Simulation summary

Boltzmann equation in PET-MAD, on a structure that the potential relaxed and DFT didn't predicts that ScAs (Fm3̄m) (temperature: 300) has a mean LTC at 300 K (phonon Boltzmann equation, machine-learned force field) of 24.67 W/mK, a κL along the highest-κL direction (BTE, MLIP, 300 K) of 24.67 W/mK, a smallest eigenvalue of κ_lat (ML potential, phonon BTE, T = 300 K) of 24.67 W/mK, a κL,max/κL,min at 300 K (MLIP, BTE) of 1.00, an average isotopically pure lattice thermal conductivity at 300 K (BTE, machine-learning potential) of 24.67 W/mK and an average phonon broadening relative to mode frequency at 300 K from the BTE with a machine-learning force field of 0.70 %.
HSE gives Ho₂SeS₂ (Fddd) a crystal density of 5.92 g/cm³ and a decomposition energy (negative if stable) of 3 meV per atom.
Boltzmann equation in r²SCAN predicts that hexagonal La₂O₂S (temperature: 300) has a Tr(κL)/3 (r2SCAN, T = 300 K) of 10.65 W/mK, a lattice thermal conductivity along the least conductive direction at 300 K (BTE, r2SCAN) of 8.61 W/mK, an anisotropy factor κ_lat(max)/κ_lat(min) at T = 300 K from the BTE with the r2SCAN meta-GGA of 1.36, a mean phonon Γ/ω at 300 K (r2SCAN BTE) of 1.71 % and a r2SCAN BTE coherent share of κ_lat at 300 K of 1.21 %. Measurements on La2O2S (P-3m1) find a thermal conductivity of 0.05 W/(cm K), or 5 W/(m K) (hexagonal, single crystal).
perturbation theory (r²SCAN) gives MgZn₄Se₅ (I4̄) (temperature: 900, bands: hse06, carriers: electrons, doping: 19) an ε_inf specified in the AMSET settings of 5.9.
r²SCAN's bands fitted to HSE06's (with spin-orbit coupling) predicts that Rb₂Sn₂O₃ (I2₁3) has a band gap used in the calculation (HSE06 with spin-orbit coupling) of 1.93 eV.
r²SCAN gives Sc₂AsS (I4₁/amd) (spin-orbit: if heavy) an electrical resistivity due to phonon scattering at 300 K in the direction of highest conductivity (r²SCAN plus any spin-orbit coupling correction) of 18.65 μΩ-cm, a maximum-to-minimum directional resistivity ratio from r2SCAN with any spin-orbit coupling correction of 1.05, a r2SCAN Ziman electron-phonon resistivity at 77 K, SOC-corrected where applicable of 2.07 μΩ-cm, a temperature coefficient of the phonon-limited resistivity at 300 K (r2SCAN, with any spin-orbit correction) of 0.383 % per K, a τ_Drude (300 K, r2SCAN, SOC-corrected where applicable) of 11.1 fs and a r²SCAN intraband plasma frequency with spin-orbit coupling correction, if any of 4.83 eV.
r²SCAN+rVV10 gives the (102) surface of In₄GeSb₂Te (I4̄2m) an ionization potential of 4.81 eV.
r²SCAN predicts that the (100) surface of Ti₆VIr₅ (Cmmm) has a work function Φ of 4.50 eV.
r²SCAN+U predicts that Fe₅(PO₄)₄ (P1̄) (remark: without scattering by spins) has a κL along a at 300 K (BTE, r2SCAN+U) of 1.76 W/mK, a b-axis κL at 300 K from the phonon BTE with r2SCAN+U of 2.32 W/mK, a r²SCAN+U Boltzmann transport lattice thermal conductivity κ_lat along [001] at 300 K of 2.07 W/mK, a phonon thermal conductivity κph in the direction where it is highest, from the Boltzmann equation with r2SCAN+U at 300 K of 2.88 W/mK and an average κL at 300 K without isotope scattering (r2SCAN+U, phonon BTE) of 2.18 W/mK.
r²SCAN, intrinsic part, bands filled at 300 K predicts that α-Ta₂C has a r²SCAN intrinsic SHC for a spin current polarized along its flow direction of 78 ħ/e S/cm and a σSH (r2SCAN) of -1178 ħ/e S/cm.
r²SCAN predicts that the (201) surface of Mn₂FeB₂ (P4/mbm) has a work function Φ of 4.64 eV.
TASK gives In₂TiO₅ (Pnma) a theoretical TASK band gap indirectness (E_dir − Eg) of 0.02 eV.